Compound & Symmetry & Case & Method & Calculated VBM–CBM gap [eV] \\
\hline
CdBr2 & R-3m & sheet, 1 layer & HSE06+D3 & 4.55 \\